We ran r²SCAN+rVV10 on HgPo in Fm-3m and found that its interband ε2 (0.5 eV) is 10, its interband ε2 (0.75 eV) is 5.6, its interband ε2 (1 eV) is 5.1, its interband ε2 (1.25 eV) is 5.1, its interband ε2 (1.5 eV) is 14 and its interband ε2 (2 eV) is 41. When BCaO$_4$Sc in P2$_1$/m, monoclinic is calculated with DFT (r2SCAN), the hole mass (along b) is 0.71 m_e, the hole mass (at 5° from [101]) is 4.2 m_e and the hole mass (at 10° from [10−1]) is 19 m_e. We ran DFT (r2SCAN) on Hf$_3$TaV$_8$ in P3m1, trigonal and found that its energy of formation is 0.00 eV/atom. We ran DFT (r2SCAN) on CHfTi$_2$ in R-3m, rhombohedral and found that its permittivity at 633 nm (ε1) is 4.8 and its permittivity at 633 nm (ε2) is 12.